Q: What does r²SCAN give for NbCsF6 in No. 148 (temperature: 600, doping: 21)?
A: The calculated CBM − VBM energy difference with spin-orbit interaction (negative for overlap) is 6.12 eV.

Q: What does r²SCAN give for TiRuRhIn in R-3m (temperature: 300, doping: 20)?
A: The calculated CBM − VBM energy difference with spin-orbit interaction (negative for overlap) is -0.53 eV.

Task: estimate the r²SCAN result for PbCsSb in No. 36 (temperature: 600, doping: 20).
Answer: calculated CBM − VBM energy difference with spin-orbit interaction (negative for overlap) 0.26 eV

Q: What does r²SCAN's bands with HSE06's correction to the gap (with spin-orbit coupling) give for Ag2YBiS4 in R-3m (temperature: 300, doping: 20)?
A: The calculated CBM − VBM energy difference with spin-orbit interaction (negative for overlap) is 1.08 eV.

Task: estimate the r²SCAN's bands with HSE06's correction to the gap (with spin-orbit coupling) result for CdAs2 in No. 98 (temperature: 300, doping: 18).
Answer: calculated CBM − VBM energy difference with spin-orbit interaction (negative for overlap) 0.93 eV

Task: estimate the r²SCAN's bands with HSE06's correction to the gap (with spin-orbit coupling) result for NaGeAs in No. 160 (temperature: 300, doping: 20).
Answer: calculated CBM − VBM energy difference with spin-orbit interaction (negative for overlap) 0.75 eV

Q: What does r²SCAN give for Ti2CO2 in No. 166 (temperature: 600, doping: 20)?
A: The calculated CBM − VBM energy difference with spin-orbit interaction (negative for overlap) is 0.45 eV.

Task: estimate the r²SCAN result for As2Te2S in No. 166 (temperature: 600, doping: 20).
Answer: calculated CBM − VBM energy difference with spin-orbit interaction (negative for overlap) 0.40 eV

Task: estimate the r²SCAN's bands with HSE06's correction to the gap (with spin-orbit coupling) result for NdZnAsO in P4/nmm (remark: 4f levels left out).
Answer: calculated CBM − VBM energy difference with spin-orbit interaction (negative for overlap) 1.39 eV

Q: What does r²SCAN's bands with HSE06's correction to the gap (with spin-orbit coupling) give for TbZnSbTe in P3m1 (temperature: 300, doping: 20) (remark: 4f levels left out)?
A: The calculated CBM − VBM energy difference with spin-orbit interaction (negative for overlap) is 0.52 eV.

Q: What does r²SCAN's bands with HSE06's correction to the gap (with spin-orbit coupling) give for 1T-HfS2 in P-3m1?
A: The calculated CBM − VBM energy difference with spin-orbit interaction (negative for overlap) is 1.85 eV.

Task: estimate the r²SCAN result for Mg3SrSb2H2 in No. 164 (temperature: 600, doping: 20).
Answer: calculated CBM − VBM energy difference with spin-orbit interaction (negative for overlap) 0.98 eV

Task: estimate the r²SCAN's bands with HSE06's correction to the gap (with spin-orbit coupling) result for SrNdON in P4/mmm (temperature: 600, doping: 20) (remark: 4f levels left out).
Answer: calculated CBM − VBM energy difference with spin-orbit interaction (negative for overlap) 1.00 eV